Simulation summary

clean GaAs(001) with the c(4×4)β reconstruction, reaction In(CH3)3(g) → In(CH3)2* + CH3* (dissociative adsorption) at the two atoms of one dimer (bare As and bare As), dimer in the middle position of its block, in-plane cell area 1.28 nm² / rev-vdW-DF2//r2SCAN+rVV10 (remark: r2SCAN+rVV10 missed its lab check on barriers) / activation barrier (from the adsorbed state): 1.12 eV / transition-state energy (relative to the separated reactants): 0.61 eV / reverse barrier: 1.73 eV / overall barrier (largest rise from any state to a later one): 1.12 eV
originally adsorbate-free Si(100) with buckled dimer rows in p(2×2) order, with 10.2 I nm⁻² added by adsorption, reaction HI(g) → I(surface) + 1/2 H2(g), 1.18 nm² surface cell / r2SCAN+rVV10 (remark: this method missed its lab check on metals; a rebuilt layer, which a real surface needn't reach) / mean reaction energy (from zero up to this coverage): -1.27 eV
H_i near the amorphous-Al₂O₃/β-Ga₂O₃(2̄01) heterointerface, 0.2 Å into the β-Ga2O3 from interface 1, bonded to 1 O at charge +1, bonded to 3 Al at charge -1 / HSE06 (remark: one site in one model; this method missed its lab check) / isotropic H-1 hyperfine coupling of the atom with the most spin (charge state 0): 847.5 MHz
reaction MoH2Cp2* + H* → MoH2(Cp)* + CpH* on Si-terminated Mo5Si3(110) / optB88-vdW//rev-vdW-DF2 (remark: the same calculation in rev-vdW-DF2 missed its lab check; the path may rise further; only an estimate, as no saddle converged) / activation barrier from the separately adsorbed reactants: 1.37 eV
beryllium and hafnium co-doped GaN, rocksalt phase, at 8.33% and 8.33% of the cation sites, respectively, zero pressure, one Ga₄₀Be₄Hf₄N₄₈ SQS / HSE06 on r2SCAN+rVV10 geometries (remark: not checked against measurements) / highest filled level relative to the wurtzite phase's (aligned at the anions): 0.05 eV / lowest empty level relative to the wurtzite phase's (aligned at the anions): -0.66 eV
surface reaction SiH₂Cl₂(ads) → SiHCl₂(ads) + H(ads) on Ni/Si-terminated NiSi(111) initially covered with PF₃ at 2.6 per nm², surface cell area 1.16 nm² / RPBE//rev-vdW-DF2 (remark: the barrier may be too high, as the path starts above the reactants' lowest state; the layer rearranges into a higher form than its reference, and a lower one may exist) / reverse activation barrier from the separately adsorbed products: 2.10 eV / energy of the transition state relative to the gas-phase reactant: 1.61 eV
[Cu(C₆H₁₅NO₃)(H₂O)]2+ (solvent: water), trigonal bipyramidal, doublet, ligand bound by 3 alcohol OH and 1 amine N, protonated at coordinated alcohol O ×3; ligand, in any protonation state: triethanolamine / B3LYP-D4/C-PCM with no outer waters (remark: a structure keeps a stray imaginary mode) / O-H bond length of the most positive H: 0.973 Å / zero-point energy: 659.1 kJ/mol / coordination number of Cu: 5
adsorbate-free Cu(100) surface, ordered monolayer of the alcohol C12H26O (R-OH → RO* + ½ H2, R = dodecyl), 1-molecule cell, 3.94 molecules/nm² / r2SCAN+rVV10 on rev-vdW-DF2 geometries (remark: not checked against measurements) / reaction energy per molecule (from the uncoated surface and the gas, negative if favourable): -1.55 eV / work function of the uncoated surface: 4.66 eV
an O vacancy near the interface of HfO2/SiO2 on Si0.75Ge0.25(001) strained to Si, 0.7 Å into the amorphous SiO2 from interface 1, the upper (001) face of Si0.75Ge0.25 against SiO2, total charge 0, reaction: Si-Si + HF → Si-F + H-Si / r2SCAN+rVV10 (remark: one path at one site in one model; not checked against measurements) / energy of the initial state relative to the neutral site alone and HF in the gas: -0.46 eV / energy of the transition state relative to the neutral site alone and HF in the gas: 0.63 eV
beta-trisilicon tetranitride, Si-Ti pair (Si_N–Ti_Si), charge +2, Cs symmetry, local vibrational mode: the highest of 2, mainly a stretch of N-Si / r²SCAN (remark: the ground state's spin is unsure; may lie within the host's longitudinal optical band) / isotope shift of the harmonic wavenumber (³⁰Si in place of ²⁸Si at the defect's Si): -4.5 cm-1
magnesium monoxide, C replacing O (C_O), M_tot = 3 μ_B at q = +1, M_tot = 2 μ_B at q = 0 / DD-r2SCAN (remark: the carrier changes its orbital on the way; such barriers missed their lab check, and real ones can be far lower) / classical capture barrier from the configuration-coordinate curves (hole capture at charge 0): 1.24 eV / Marcus capture barrier (hole capture at charge 0): 1.07 eV
Hf diffusion along the Σ5 (310)[001] symmetric tilt grain boundary in fcc Rh / r²SCAN (remark: this method missed its lab check; may depend on the cell's width) / activation energy including any defect formation (along [1-30]): 2.44 eV / activation energy in the easiest direction minus the bulk's: -1.28 eV / activation energy in the easiest direction minus the bulk's, plus the segregation energy: -1.93 eV
fluorinated α-Al₂O₃ (0001) surface with an F coverage of 10.2 nm⁻², ligand transfer F* + HI → I* + HF, which hands I to a top Al atom (originally bonded to 2 O and 2 F), 1.37 nm² surface cell / r2SCAN+rVV10 (remark: this method missed its lab check on barriers; a lower path may exist; the starting site has a lower form) / activation barrier (from the adsorbed state): 0.44 eV / transition-state energy (relative to the separated reactants): 0.10 eV / reverse barrier (from the adsorbed products): 0.06 eV
amorphous GeS2, reaction S-S + HCl → S-Cl + H-S of one molecule with one S-S bond, at one 2.06 Å bond picked as typical, with the attacked S bonded to 1 S and 1 Ge, and the leaving S to 1 S and 1 Ge at an angle of 94° to the bond / PBE0-D3(BJ) on r2SCAN+rVV10 geometries (remark: not checked against measurements; a learned potential made the glass) / energy of the molecule beside the bond before it reacts (relative to the free gas and the empty glass): -0.36 eV
entrance-channel complex of the gas-phase RhH₂Cl + H₂ → RhH₃ + HCl protolysis, spin singlet / PW6B95-D3(BJ)//ωB97X-D3(BJ) (remark: not checked against measurements) / enthalpy at 298 K relative to the separated reactants: -93.6 kJ/mol
adsorbate-free Ir(111) surface, ordered monolayer of the phosphonic acid C12H24F3O3P (R-PO(OH)2 → RPO3H* + ½ H2, R = 12,12,12-trifluorododecyl), 1-molecule cell, 3.93 molecules/nm² / r2SCAN+rVV10 on rev-vdW-DF2 geometries (remark: not checked against measurements) / work function of the uncoated surface: 5.63 eV